First-principles data

Within r2SCAN, monoclinic Al24Ge5TcO48 (P2/m) (remark: the magnetic order is undecided) is found to have a largest local moment of 1.67 μ_B, a net magnetization of 0.04 T and a ferromagnetic stabilization energy relative to the lowest competing magnetic order of 0.0 meV per magnetic atom.

Within vdW-DF-cx, bismuthinite (Bi2S3) (Pnma) is found to have a net magnetic moment μ of 0.00 μ_B/atom.

BaCa9Ir20 (R-3m) was studied in r2SCAN, where its volume per atom equals 18.0 Å³/atom.

monoclinic AlZn2CuZrHf (Cm) was studied in r2SCAN, where its net magnetic moment μ equals 0.34 μ_B/atom.

hexagonal TiTe2 (P63mc) was studied in r2SCAN+rVV10, where its net magnetic moment μ equals 0.00 μ_B/atom.

Within r2SCAN, monoclinic Be2Ta3B4 (C2/m) is found to have a bulk modulus B of 276 GPa.

Within the study of a defect (r2SCAN+rVV10, against HSE06's band edges), a substitutional Mn impurity at the Fe site (MnFe) in triclinic FeSi15H14 (P1) is found to have a ΔEf of the defect at midgap under optimal growth conditions for its formation of 0.03 eV.

Within r2SCAN+U, Ca5V3O13 (P-3) is found to have a formation enthalpy of -2.98 eV atom⁻¹.